* β-PbO, +0.8% [001] uniaxial strain: GLLB-SC (remark: doubtful) directional harmonic mean hole mass ⟨1/m<sub>h</sub>*⟩⁻¹ 4.977 mₑ
* SrIn<sub>2</sub>SnO<sub>6</sub> in R-3, rhombohedral, ε<sub>biax</sub> = +1% in the (0001) plane: GGA-PBEsol (remark: doubtful) directional harmonic mean hole mass ⟨1/m<sub>h</sub>*⟩⁻¹ 2.554 mₑ
* CrSeBr in C2/m, monoclinic: HSE directional harmonic mean hole mass ⟨1/m<sub>h</sub>*⟩⁻¹ 0.933 mₑ, maximum spin magnetic moment on a single atom 3.174 Bohr magnetons
* MgAl2Se4 in Aem2: MS-PBEl directional harmonic mean hole mass ⟨1/m<sub>h</sub>*⟩⁻¹ 1.272 mₑ
* Pb<sub>3</sub>Cl<sub>2</sub>Br<sub>4</sub> in P-3m1, trigonal: r2SCAN+rVV10 directional harmonic mean hole mass ⟨1/m<sub>h</sub>*⟩⁻¹ 2.782 mₑ, median of the energy distribution of optical transitions 5.923 eV
* SbGaO<sub>3</sub> in Pm-3m, cubic: r²SCAN (remark: doubtful: two programs disagree under PBEsol) directional harmonic mean hole mass ⟨1/m<sub>h</sub>*⟩⁻¹ 1.328 mₑ
* ordered ZnSe<sub>0.2</sub>Te<sub>0.8</sub> in I-4, tetragonal: r²SCAN directional harmonic mean hole mass ⟨1/m<sub>h</sub>*⟩⁻¹ 0.239 mₑ
* C<sub>4</sub>Te<sub>6</sub> in P2<sub>1</sub>/c, monoclinic: MGGAC (remark: doubtful) directional harmonic mean hole mass ⟨1/m<sub>h</sub>*⟩⁻¹ 1.408 mₑ
* C<sub>6</sub>Cl<sub>4</sub>S<sub>4</sub> in P2<sub>1</sub>/c, monoclinic: LDA directional harmonic mean hole mass ⟨1/m<sub>h</sub>*⟩⁻¹ 3.220 mₑ
* Cd<sub>5</sub>SnS<sub>5</sub>Te in P3m1, trigonal: r²SCAN (remark: doubtful: the gap is so narrow that the bands may be inverted) directional harmonic mean hole mass ⟨1/m<sub>h</sub>*⟩⁻¹ 0.606 mₑ
* HgCoC<sub>4</sub>N<sub>4</sub>Se<sub>4</sub> in I-4, tetragonal: HSE directional harmonic mean hole mass ⟨1/m<sub>h</sub>*⟩⁻¹ 1.684 mₑ, maximum spin magnetic moment on a single atom 2.512 Bohr magnetons
* BaHfSe<sub>3</sub> in Amm2, orthorhombic: WC (remark: doubtful: the gap is so narrow that the bands may be inverted) directional harmonic mean hole mass ⟨1/m<sub>h</sub>*⟩⁻¹ 0.453 mₑ
* tetragonal YNbO<sub>4</sub> in I4<sub>1</sub>/a, tetragonal: GGA-PBEsol (remark: doubtful) directional harmonic mean hole mass ⟨1/m<sub>h</sub>*⟩⁻¹ 1.945 mₑ
* C<sub>4</sub>H<sub>4</sub>N<sub>2</sub>O<sub>3</sub> in P-1, triclinic: r2SCAN+D4 (remark: doubtful) directional harmonic mean hole mass ⟨1/m<sub>h</sub>*⟩⁻¹ 4.285 mₑ
* PbB<sub>2</sub>S<sub>4</sub> in I422, tetragonal: HSE (remark: doubtful) directional harmonic mean hole mass ⟨1/m<sub>h</sub>*⟩⁻¹ 0.543 mₑ
* ScGa<sub>2</sub>BN<sub>4</sub> in R3m, rhombohedral: rev-vdW-DF2 directional harmonic mean hole mass ⟨1/m<sub>h</sub>*⟩⁻¹ 0.652 mₑ